Q: What does r2SCAN meta-GGA give for monoclinic LuAgS2 (space group C2, #5)?
A: The hole effective mass (harmonic mean over directions) is 0.634 m_e.

Task: estimate the DFT-LDA result for trigonal LaPtSbO6 (space group P312, #149) ((0001)-plane biaxial strain: +0.8%).
Answer: strain energy E_s 1.299 meV atom⁻¹ and mean biaxial stress (tension positive) 2.028 GPa

Q: What does HSE06 hybrid DFT give for hexagonal NbMo2AlC2 (space group P63/mmc, #194)?
A: The calculated band gap E_g is 0.00 eV.

Q: What does r2SCAN-L give for monoclinic Ag2Cu3Al2 (space group C2/m, #12) (-1% strain applied along the [001] axis)?
A: The DOS within ~0.2 eV of E_F is 0.262 states/eV per atom.

Q: What does DFT-LDA give for tetragonal B7NP6 (space group I-4m2, #119) (remark: doubtful: it includes the strain energy of another functional's geometry)?
A: The formation energy per atom is -0.40 eV/atom.

Q: What does DFT (PBEsol) give for rhombohedral Ca3Sc4O9 (space group R-3, #148)?
A: The hole effective mass (harmonic mean over directions) is 1.133 m_e, the Voigt–Reuss–Hill shear modulus is 65.58 GPa, the isotropic Young's modulus in the Voigt–Reuss–Hill (VRH) scheme is 170.9 GPa, the elastic constant C11 is 247.0 GPa and the elastic constant C12 is 106.5 GPa.

Task: estimate the PET-MAD-S 1.6 (machine-learned potential) result for TaNbW2C3 (space group R3m).
Answer: bulk modulus B_0 279 GPa

Task: estimate the MACE-MPA-0 (machine-learned potential) result for CdZn6O7 (space group R3m).
Answer: formation energy per atom -1.49 eV/atom

Q: What does PET-OMat-S (machine-learned potential) give for monoclinic Ag2HgSiSe3Te (space group Cm, #8) ((001)-plane biaxial strain: -0.75%)?
A: The strain energy E_s is 0.377 meV atom⁻¹ and the mean biaxial stress (tension positive) is -0.308 GPa.

Q: What does r2SCAN+SOC give for monoclinic PdPt3Ag2S6 (space group C2/m, #12)?
A: The mixing energy relative to Pd2AgS3 and Pt2AgS3 in the P-3m1 structure is -6.247 meV atom⁻¹.

Task: estimate the r2SCAN meta-GGA result for cubic Rb3As (space group Fm-3m, #225).
Answer: lowest optical-branch frequency at the BZ center (negative for an imaginary mode) 53.63 cm^-1

Task: estimate the r2SCAN meta-GGA result for tetragonal GaP (space group P42/mnm, #136).
Answer: crystal density 3.915 g/cm³, mean NN distance 2.342 Å, lattice parameter a 6.655 Å, cell length c 3.858 Å and mean P-site bond distance (CN = 4) 2.365 Å
When GaP (cubic -43m, F-43m) is measured, the density is 4130 kg/m³, or 4.13 g/cm³.

Task: estimate the SevenNet-l3i5 (machine-learned potential) result for Ag2In (space group C2/c) (remark: doubtful: it relaxed to a cell whose proportions differ from the given one's by over 8%).
Answer: average volume per atom 19.7 Å3/atom

Q: What does PET-OMAD-S (machine-learned potential) give for rock-salt CsI?
A: The ν_H is 0.320, the longitudinal sound speed in the polycrystalline material is 1.914 km/s, the transverse elastic wave velocity in the polycrystal is 0.985 km/s and the Debye temperature derived from elastic moduli is 86.06 K.
Experimentally, CsI (CsCl structure, Pm-3m) has a longitudinal speed of sound of 2.212 km/s (polycrystal, derived from elastic constants and density, VRH average). Experimentally, CsI (CsCl type, Pm-3m) has a transverse speed of sound of 1.276 km/s (286 K, Hill average of single-crystal elastic constants, ultrasonic pulse). Experimentally, CsI (Pm-3m) has a Debye temperature of 102 K. Experimentally, CsI (cubic, Pm-3m) has a Poisson's ratio of 0.27 (polycrystal, 293 K).

Q: What does r2SCAN meta-GGA give for cubic Ti2WNi (space group Fm-3m, #225) (+0.5% strain applied along the [001] axis)?
A: The lowest optical-branch frequency at the BZ center (negative for an imaginary mode) is 191.6 cm^-1.

Q: What does HSE06 hybrid DFT give for Ga2AlAs3 (space group I-4m2) (at 1.5 GPa)?
A: The calculated minimum vertical band gap is 1.908 eV.

Task: estimate the PBEsol+U result for paramontroseite VO2 (ε_biax = +2% in the (001) plane, all other strains zero) (remark: doubtful: so small a gap may close between the k-points).
Answer: calculated band gap E_g 0.02 eV
In the lab, unstrained VO2 (phase not stated) shows a band gap of 0.6 eV (approximate value).

Q: What does r2SCAN meta-GGA give for MnAl5 (space group P-62m) (+0.5% biaxial strain in the (0001) plane) (remark: without LO-TO splitting)?
A: The highest optical phonon frequency at Γ is 423 cm^-1.

Q: What does r2SCAN meta-GGA give for cubic Cs3TeO4H (space group P-43m, #215)?
A: The formation energy per atom is -1.24 eV/atom.

Q: What does DFT-LDA give for trigonal Au2CrO2 (space group P-3m1, #164) (remark: doubtful: the k-mesh, or the interpolation on it, may be too coarse)?
A: The net spin moment is 0.54 Bohr magnetons per atom.

Q: What does DFT (PBEsol) give for YCuOTe (space group P4/nmm)?
A: The average volume per atom is 18.0 Å3/atom.

Q: What does DFT (PBEsol) give for tetragonal BaSr2CaZn (space group P4/mmm, #123) (remark: without LO-TO splitting)?
A: The highest optical phonon frequency at Γ is 196 cm^-1.

Task: estimate the PET-MAD-S 1.6+D3(BJ) (machine-learned potential) result for rhombohedral ScIn2AlN4 (space group R3m, #160).
Answer: formation energy per atom -0.89 eV/atom

Task: estimate the WC result for cubic K2YO6I (space group Fm-3m, #225).
Answer: calculated band gap E_g 2.39 eV